Calculated properties

1. an O vacancy near the interface of SiO2 on the polar faces of Al0.25Ga0.75N, 2.6 Å into the amorphous SiO2 from interface 1, the metal face, (0001), of Al0.25Ga0.75N against SiO2, at a site bonded to 2 Si: DFT-r2SCAN (remark: one site in one model; shallow levels aren't counted) stable charge with the Fermi level at the VBM of Al0.25Ga0.75N 2 e, stable charge with the Fermi level at the CBM of Al0.25Ga0.75N 0.00 e
2. a-In–Ga–Zn–O with cation ratio In:Ga:Zn = 3:1:1, random atom, defect-free: r2SCAN ΔSCF (remark: not checked against measurements; a learned potential made the glass) core-level In 3d binding-energy shift (relative to its element's mean in the defect-free film, mean over 16 sites) 0.02 eV, core-level In 3d binding-energy shift (relative to its element's mean in the defect-free film, lowest of 16 sites) -0.37 eV, core-level In 3d binding-energy shift (relative to its element's mean in the defect-free film, highest of 16 sites) 0.43 eV, scatter (1σ) of the core-level In 3d binding-energy shift (over 16 sites) 0.25 eV, core-level In 3d binding-energy shift (relative to its element's mean in the defect-free film, mean over the 9 sites where it's bonded to 5 O) 0.14 eV, core-level In 3d binding-energy shift (relative to its element's mean in the defect-free film, mean over the 7 sites where it's bonded to 6 O) -0.12 eV
3. bare Ta(110), band of the skeletal bend at CH bonded to two C and Ru (the lower in wavenumber of 2 such; 2 modes per cell) at the reacting site after the step RuCp2 → Ru(C5H5)* + C5H5*, 1.2 nm² cell: DFT-PBEsol (remark: such values missed their lab check in r2SCAN+rVV10; the product may have lower forms) harmonic wavenumber (intensity-weighted mean) 564 cm-1
4. amorphous InGaZnO4 of low density (4.75 g/cm³), O atom (bonded to 3 In; 2.38 Å from the defect) at an O vacancy holding one H (charge -1; as H on metal; the missing O was bonded to 3 In; nearest metals In at 1.7 Å, In at 1.7 Å, In at 2.2 Å, Zn at 3.1 Å and Zn at 3.3 Å): DFT-r2SCAN (remark: not checked against measurements; a learned potential made the glass; it may ionize in a larger cell; metals trap two of the electrons, and in HSE06 such forms are almost never as stable as charge +1; without the cell's charged background, about 0.2 eV higher per unit of positive charge; with the core hole its sign may differ) initial-state O 1s binding-energy shift (relative to its element's mean in the defect-free film) -0.25 eV, initial-state O 1s binding-energy shift (relative to the same atom without the defect) 0.33 eV
5. Be-doped polar orthorhombic HfO₂ (Pca2₁) with Be on 3.12% of cation sites and charge-compensating vacancies on 1.56% of O sites, clamped to the polar phase's (001) plane at -2% biaxial strain, in its own lowest orientation, one quasi-random Hf31BeO63 cell: r2SCAN+rVV10 volume per cation site 33.16 Å³, mean in-plane stress (positive if tensile) 0.0 GPa
6. clean rhodium (111) surface, ordered monolayer of the thiol C10H5F17S (R-SH → RS* + ½ H2, R = 1H,1H,2H,2H-perfluorodecyl), 2.68 molecules per nm², 1 per cell: BEEF-vdW on rev-vdW-DF2 geometries (remark: this kind of calculation missed its lab check; such changes were mostly too negative) change in work function on coating -0.08 eV
7. a-In–Ga–Zn–O with cation ratio In:Ga:Zn = 1:2:1, 12 non-hydroxyl O atoms (those within 4 Å of the defect) at interstitial H (charge -1; as a hydroxyl; nearest metals Ga at 2.3 Å, Ga at 2.3 Å, Zn at 2.8 Å, Zn at 3.0 Å and In at 3.0 Å): DFT-r2SCAN (remark: not checked against measurements; a learned potential made the glass; metals trap two of the electrons, and in HSE06 such forms are almost never as stable as charge +1; includes a lasting rearrangement of the glass; without the cell's charged background, about 0.2 eV higher per unit of positive charge) mean initial-state O 1s binding-energy shift (relative to the same atoms without the defect) -0.19 eV
8. FE PbZr₀.₅Ti₀.₅O₃ (tetragonal, P4mm, (001) orientation) contacted on both sides by TiC(001) electrodes shorted together, 16 cation planes thick, ending in (Zr,Ti)O2 below and PbO above, ordered alloy, rock-salt TiC strained to fit the film, abrupt single-domain model, polarized away from the top interface, planes counted from the interface that the polarization points away from: r2SCAN+rVV10 (remark: not checked against measurements; the electrode is strained by up to 7.7%) density of states at the Fermi level in cation plane 7 7.9e-07 per eV per cation, density of states at the Fermi level in cation plane 8 1.2e-06 per eV per cation, density of states at the Fermi level in cation plane 9 4.1e-06 per eV per cation, density of states at the Fermi level in cation plane 10 2e-05 per eV per cation, density of states at the Fermi level in cation plane 11 5.5e-05 per eV per cation, density of states at the Fermi level in cation plane 12 0.00033 per eV per cation
9. HfSiO4 (I41/amd), P on Si's site next to P on Si's site, charge 0, C1 symmetry, local vibrational mode: the only one: PBEsol at r2SCAN's lattice (remark: its lab check passed, but had no case like this; the structure may be metastable in r2SCAN; may lie within the host's longitudinal optical band) harmonic wavenumber 1122 cm-1
10. ZnSe, V_Zn, net spin 1 μB at charge -1 and 0 μB at charge -2: DFT-r2SCAN (remark: from an extrapolated curve; such barriers missed their lab check, and real ones can be far lower) classical capture barrier from the configuration-coordinate curves (electron capture at charge -1) 1.61 eV, classical capture barrier from the configuration-coordinate curves (hole capture at charge -2) 0.41 eV
11. single H atom adsorbed on clean InAs(110): DFT-PBEsol (remark: not checked against measurements) adsorption energy from the free atom (negative if bound) -1.808 eV
12. reaction Ru(PhEt)(chd)(g) + O3(g) → Ru(s) + PhEt(g) + C6H6(g) + O2(g) + H2O(g), PhEt: ethylbenzene, chd: 1,3-cyclohexadiene: ωB97M-V with measured sublimation enthalpies (remark: this method missed its lab check) reaction enthalpy at 298 K -5.73 eV
13. alpha-quartz SiO2 (P3221), Al on Si's site next to Sn on Si's site, charge 0, spin 1/2, about C1 symmetry, nucleus: O with 1 Si at 1.61 Å and 1 Al at 1.71 Å, 2.52 Å from the atom with the most spin: DD-PBE0 on HSE06 geometries (remark: HSE06, which gave the structure, may spread the hole too far) isotropic ¹⁷O hyperfine coupling a -23.7 MHz, axial ¹⁷O hyperfine coupling b (A∥ = a + 2b) -16.3 MHz, quadrupole coupling eQVzz/h of ¹⁷O 2.34 MHz, net spin on the atom (in its Voronoi cell) 0.089 electrons
14. monoclinic ZrO2 (P21/c), In on Zr's site, charge +1, spin 1, about C1 symmetry, nucleus: O with 3 Zr at 2.04 to 2.22 Å, 2.84 Å from the atom with the most spin: DFT-HSE06 (remark: a lower, rearranged state exists) principal ¹⁷O hyperfine value (smallest in size) -0.04 MHz, principal ¹⁷O hyperfine value (middle in size) 0.14 MHz, principal ¹⁷O hyperfine value (largest in size) -8.71 MHz, core-polarization part of the isotropic ¹⁷O hyperfine coupling 2.40 MHz
15. cubic TaC (Fm3̄m), Pᵢ, P takes a site of C and pushes that atom out, under 1 bar of P2, if no compound forms: r2SCAN+rVV10 on rescaled r2SCAN geometries (remark: not checked against measurements; the small cell strains the interstitial, raising its energy) log10 of the solubility in P atoms per host atom (100 °C) -86.3, log10 of the solubility in P atoms per host atom (400 °C) -49.6, log10 of the solubility in P atoms per host atom (800 °C) -32.6
16. amorphous Ga-Zn-O with Ga:Zn = 1:5, O atom (bonded to 4 Zn; 3.12 Å from the defect) at interstitial H (charge -1; as a hydroxyl; nearest metals Zn at 2.5 Å, Zn at 2.6 Å, Zn at 2.7 Å, Zn at 2.8 Å and Zn at 2.9 Å): DFT-r2SCAN (remark: such values missed their lab check; a learned potential made the glass; metals trap two of the electrons, and in HSE06 such forms are almost never as stable as charge +1; includes a lasting rearrangement of the glass) quadrupole coupling C_Q of ¹⁷O 2.03 MHz, field-gradient asymmetry η 0.72
17. ferroelectric o-phase (Pca21) Hf₀.₅Zr₀.₅O₂ (001) layer between two grounded Ta-terminated TaN (111) contacts, 8 cation planes thick, ordered alloy, rock-salt TaN strained to fit the film, abrupt single-domain model, polarization counted from cubic fluorite, with 1/2 O removed for each outermost cation at its top interface, at the top electrode: spin-polarized r2SCAN+rVV10 on geometries relaxed without spin (remark: the same calculation in r2SCAN+rVV10 missed its lab check; an electrode reconstructed; includes any change in the interface's bonding) change in the electron barrier on polarization switching (pointing away from the electrode minus toward it) 0.72 eV
18. clean monoclinic HfO₂(001) surface, C atom (in C5H7O2; bonded to O and 2 C; one of 2 alike) of reacted acetylacetone (enol) (split into C5H7O2 (on Hf) and H (on O)), coverage 0.95 per nm²: PBEsol ΔSCF on r2SCAN+rVV10 geometries (remark: not checked against measurements; the surface is metastable, as it has a lower form; other products may be lower; less sure, as electrons probably drifted into a level that the hole pulls down) core-level C 1s binding-energy shift (relative to C bonded to O and 2 C in gaseous Hacac, C-O 1.25 Å, C-C 1.43 to 1.50 Å) 0.19 eV
19. Cl-decorated O vacancy near the interface of amorphous La₂O₃ on amorphous SiO₂, 0.5 Å into the amorphous La2O3 from interface 1: DFT-r2SCAN (remark: one site in one model; not checked against measurements) passivation reaction energy (negative if exothermic) exchanging atoms with Cl2 molecules (Fermi level at mid-gap of amorphous La2O3) -2.48 eV, passivation reaction energy (negative if exothermic) from HCl, releasing 1/2 H2 (Fermi level at mid-gap of amorphous La2O3) -1.51 eV
20. antiferrodistortive SrTiO₃, F_O-Mg_Ti associate, charge 0, spin 1/2, on the O site with 4 Sr and 2 Ti at a mean 2.49 Å, about C1 symmetry, nucleus: F with 1 Mg at 2.02 Å, 1 Ti at 2.13 Å and 2 Sr at 2.63 Å, part of the defect, 2.84 Å from the atom with the most spin: DFT-HSE06 (remark: this charge is never the stable one; some of the distortion may be the host's own; in a test radical the isotropic part was over 25% off the all-electron value) principal ¹⁹F hyperfine value (smallest in size) -3.57 MHz, principal ¹⁹F hyperfine value (middle in size) -8.50 MHz, principal ¹⁹F hyperfine value (largest in size) -8.72 MHz, core-polarization part of the isotropic ¹⁹F hyperfine coupling 0.50 MHz
21. GaN:Sc (P63mc, [Sc] = 2.7×10²¹ cm⁻³, 6.25% of Ga sites), periodic array of neutral dopants, at the undoped r2SCAN lattice, no spin-orbit coupling: LAK on r2SCAN geometries (remark: not checked against measurements) mean energy of the Sc d level in the conduction band (above the valence band edge) 5.42 eV, bottom of the Sc d level in the conduction band (above the valence band edge) 4.82 eV, top of the Sc d level in the conduction band (above the valence band edge) 6.54 eV, filling of the Sc d level in the conduction band 0.0 %, share on Sc of the Sc d level in the conduction band 54 %
22. WS₂, S PKA, 2H polytype, bonded to 3 W, 150-atom cell at 0 K, at r2SCAN+rVV10's lattice, kicked along [-1 0.24 0.76 0.03], 38° from pointing at a bonded neighbour, on a line that passes 0.9 Å from the S atom 3.0 Å ahead, one trajectory after a recoil of 20.6 eV: r2SCAN molecular dynamics kinetic energy of the struck atom (at 39.47 fs) 7.45 eV, kinetic energy of the struck atom (at 61.55 fs) 1.22 eV, kinetic energy of the struck atom (at 90.28 fs) 0.90 eV, kinetic energy of the struck atom (at 133.09 fs) 0.20 eV, kinetic energy of the struck atom (at 199.65 fs) 0.11 eV, kinetic energy of the struck atom (at 295.62 fs) 0.35 eV
23. H_i near the Al₂O₃/InAs(001) interface with In termination, 2.0 Å into the InAs from interface 2, the lower cation-terminated (001) face of InAs against Al2O3, bonded to 1 As at charge +1, bonded to 1 In at charge -1: TASK (remark: one site in one model; a metastable level in HSE06; the same calculation in HSE06 missed its lab check) transition level above valence band of InAs (0/-1) 0.35 eV
24. NiCl₂ adsorbed on the Al-terminated NiAl(100) surface: r2SCAN+rVV10//rev-vdW-DF2 (remark: the same calculation in rev-vdW-DF2 missed its lab check) adsorption energy (negative if bound) -5.37 eV, formation energy (against Ni(s), HCl(g) and H2(g)) -4.30 eV
25. bare Ir(111) surface, C atom (bonded to 3 H and N; C-N 1.47 Å; one of 5 alike) of intact adsorbed Al(NMe2)3, coverage 0.98 per nm²: r2SCAN+rVV10 shortest bond length C-H 1.09 Å, longest bond length C-H 1.10 Å, height above the adsorbate-free surface's top heavy atom 2.9 Å
26. the reaction Si3H8* → SiH3SiH2SiH2* + H* on Ni-terminated δ-Ni2Si(100) (axes b < a < c) precovered with 5.7 CO per nm², 1.05 nm² cell: rev-vdW-DF2 (remark: not checked against measurements; the layer rearranges into a higher form than its reference, and a lower one may exist; it may split as it lands) reaction energy (each species adsorbed separately) -0.37 eV
27. the reactant complex of the gas-phase protolysis Hf(OH)I3 + H2O → Hf(OH)2I2 + HI, singlet: r2SCAN-D4//ωB97X-D3(BJ) (remark: not checked against measurements) enthalpy at 298 K relative to the separated reactants -64.9 kJ/mol
28. a bilayer of PtSSe (Se-Pt-S from the bottom) on PtS2 sliding from AbC AbC to AbC BcA stacking, sites lettered from the bottom, anions in capitals, strained to a common lattice: DFT (LDA) (remark: not checked against measurements) peak interlayer shear stress (out of AbC AbC stacking) 1729 MPa
29. Si₂H₆* on Co/Si-terminated CoSi(100) bearing 3.2 pre-adsorbed N,N′-dimethylacetamidinate (Me-amd) ligands per nm², 1.56 nm² cell, Me-amd: N,N'-dimethylacetamidinate: rev-vdW-DF2 (remark: this method missed its lab check on clean surfaces; it may split as it lands; an adsorbed state may be short-lived; the layer has a lower arrangement that the search missed; the clean surface's cell may differ in width) change in adsorption energy from the clean surface (positive if weaker) 1.29 eV
30. zinc-blende AlAs (F-43m), C on As's site next to interstitial H, charge 0, C3v symmetry, local vibrational mode: the 2nd highest of 9, 2-fold degenerate: DFT-r2SCAN harmonic wavenumber 688 cm-1, harmonic wavenumber (64-site cell, one k-point) 699 cm-1, harmonic wavenumber (D in place of the defect's H) 656 cm-1, harmonic wavenumber (¹³C in place of ¹²C at the defect's C) 673 cm-1
31. a Si vacancy near the interface of SiO2 on 4H-SiC(1-100), 3.8 Å into the 4H-SiC from interface 2, at a site bonded to 4 C: HISS (remark: one site in one model; one charge is only metastable; the same calculation in HSE06 missed its lab check) transition level above valence band of 4H-SiC (-3/-4) 3.82 eV
32. Si, N_Si-S_Si associate, charge 0, spin 1/2, about C3v symmetry, nucleus: Si with 1 S at 2.31 Å and 3 Si at 2.33 to 2.35 Å, with the most spin, mean of 3 alike: DD-PBE0 on HSE06 geometries (remark: the cell is far too small for this state; sensitive to the k-mesh; the isotropic part lacks core polarization) isotropic ²⁹Si hyperfine coupling a -15.2 MHz, axial ²⁹Si hyperfine coupling b (A∥ = a + 2b) -5.73 MHz